{"compound": "monoclinic HfO2", "system": "Ti–Ca defect pair (TiHf–CaHf), charge -1, spin 1/2, about C1 symmetry, nucleus: Hf with 7 O at 1.98 to 2.30 Å, 2.18 Å from the atom with the most spin", "method": "DD-PBE0 on HSE06 geometries", "remark": "this charge is never the stable one; the isotropic part lacks core polarization", "isotropic hyperfine coupling constant of ¹⁷⁷Hf [MHz]": -19.8, "¹⁷⁷Hf anisotropic hyperfine parameter b (A∥ = a + 2b) [MHz]": 0.70}
{"compound": "reactant complex of the gas-phase ligand exchange Ir(Me-amd)(CO)2 + AlH3 → IrH(CO)2 + AlH2(Me-amd)", "system": "singlet; Me-amd: N,N'-dimethylacetamidinate", "method": "PBE0-D3(BJ)//ωB97X-D3(BJ)", "remark": "not checked against measurements", "H(298 K) − ΣH(free reactants, 298 K) [kJ mol⁻¹]": -104.9}
{"compound": "OH/H-terminated AlN(10-10) (one OH on each top-layer Al, one H on each top-layer N)", "system": "C atom (in C2H6In; bonded to 3 H and In; one of 2 alike) of the adsorbed product of the step O-H* + InMe3 → O-InMe2* + CH4, adsorption density 1.08 nm⁻²", "method": "r²SCAN ΔSCF on r²SCAN+rVV10 geometries", "remark": "its lab check passed, but had no case like this; the surface is metastable, as it has a lower form; the product may have lower forms", "E_B(C 1s) (adsorbate-free surface E_vac = 0, calibrated to one experimental line) [eV]": 288.55}
{"compound": "Ta(110) (clean surface)", "system": "F atom (bonded to 3 Ta of the surface; one of 2 alike) of reacted XeF2 (split into Xe (with no bond to the surface) and 2 × F (on Ta)), adsorption density 0.81 nm⁻²", "method": "r²SCAN ΔSCF on r²SCAN+rVV10 geometries", "remark": "its lab check passed, but had no case like this; other products may be lower", "F 1s binding energy (referenced to the Fermi level, calibrated to one measured line) [eV]": 685.40}
{"compound": "reaction Rh(MeCp)(chd)* → Rh(cyclo[CH2CHCHCHCHCH])(MeCp)* + H* on Rh(111) precovered with 7.6 CO per nm²", "system": "1.57 nm² cell, chd: 1,3-cyclohexadiene", "method": "harmonic transition-state theory on rev-vdW-DF2", "remark": "this method missed its lab check on clean surfaces' barriers; the barrier may be too high, as the path starts above the reactants' lowest state; may be too fast, as any rise to the separated fragments isn't counted", "log₁₀ of the forward rate constant k_f (s⁻¹) at 200 °C": 5.3, "log₁₀ of the forward rate constant k_f (s⁻¹) at 300 °C": 6.7, "log₁₀ of the forward rate constant k_f (s⁻¹) at 400 °C": 7.7}
{"compound": "amorphous Si3N4 with 4.3 NH2 and 4.3 NH per nm²", "system": "etch step (*N)SiF3 + HF(g) + H2O(g) → *NH + H2O(g) + SiF4(g) (HF breaking the last Si-N back bond, with H2O as the proton's relay; once the site has reacted with 2 HF), at the Si that starts bonded to F at 1.58, F at 1.58, F at 1.58 and N at 1.67 Å, whose 1.67 Å bond breaks, 1.16 nm² cell", "method": "r²SCAN+rVV10", "remark": "one patch of a glass that a learned potential made; one site of one small amorphous model; the surface is metastable, as it has a lower form", "E_HOMO − E_vac of the slab before reaction [eV]": -5.13, "slab conduction band minimum (CBM) including surface states, relative to vacuum, before reaction [eV]": -1.17}
{"compound": "amorphous InZnO_x (In/Zn = 1/1)", "system": "O atom (neighbours Zn at 1.97 Å (which has 4 O), In at 2.22 Å (4 O), In at 2.26 Å (5 O), In at 2.30 Å (5 O); 4.16 Å from the defect) at an O vacancy holding one H (charge 0; as H on metal; the missing O was bonded to 3 In; nearest metals In at 2.0 Å, In at 2.3 Å, Zn at 2.8 Å, In at 2.8 Å and Zn at 3.2 Å)", "method": "r²SCAN", "remark": "a learned potential made the glass; it may ionize in a larger cell; this form is never the stable one in HSE06", "integrated s spin density within the atom's PAW sphere [electrons]": 0.011, "n_p↑ − n_p↓ within the atomic PAW sphere [electrons]": 0.063}
{"compound": "Zr(NEtMe)4 adsorbed on bare rutile TiO2(110)", "system": "coverage 0.65 per nm², intact", "method": "HSE06-D3//r²SCAN+rVV10", "remark": "not checked against measurements; partly dissociated, with a bond stretched by over 18%; depends on the slab's thickness; at best metastable, as a reacted form is lower in r2SCAN+rVV10; a bond of the surface opens", "adsorption energy E_ads (negative = exothermic) [eV]": -2.06}
{"compound": "fluorinated monoclinic HfO2(-111), with 18.3 F per nm²", "system": "reaction Hf* + 4 F* + 2 CO(g) → Hf vacancy + HfF4(CO)2(g) at a top Hf atom (originally bonded to 6 F; already out on the surface, 6.3 Å from its lattice site), in a rebuilt form of the surface, 1.31 nm² cell", "method": "r²SCAN+rVV10", "remark": "not checked against measurements; the surface has many rebuilt forms, and lower ones may exist; the surface is metastable, as it has a lower form", "energy of the overall reaction per atom removed [eV]": 1.94}
{"compound": "wurtzite GaN with Mg on 12.5% of the cation sites and Sn on 12.5% of the cation sites", "system": "stress-free, one quasi-random Ga36Mg6Sn6N48 cell", "method": "r²SCAN+rVV10", "volume per cation [Å³]": 23.84, "lattice constant ratio (c/a)": 1.618, "internal parameter u averaged over the cell": 0.3787}
{"compound": "clean NiAl(110) surface", "system": "ordered monolayer of the phosphonic acid C6H2F5O3P (R-PO(OH)2 → RPO3H* + ½ H2, R = pentafluorophenyl), grafting density 3.46 molecules/nm², 2 per simulation cell", "method": "optB88-vdW on rev-vdW-DF2 geometries", "remark": "not checked against measurements", "per-molecule reaction energy ΔE_r (from the uncoated surface and gaseous reactant, ΔE_r < 0 favorable) [eV]": -2.85}
{"compound": "4-atom W cluster on the bare RuAl(110) surface", "system": "most stable configuration found, no reaction with the surface", "method": "PBEsol", "remark": "the same calculation in r2SCAN+rVV10 missed its lab check", "energy gain per atom on clustering of isolated adatoms (positive if clustering is favourable) [eV]": 0.26, "single-atom removal energy, referenced to an isolated adatom on the surface [eV]": 0.60, "E_f/atom, referenced to the bulk metal [eV]": 1.69, "E_bind per atom, free-atom reference (positive = stable) [eV]": 7.45, "fragmentation energy into adsorbed clusters of 2 and 2 atoms [eV]": 0.59}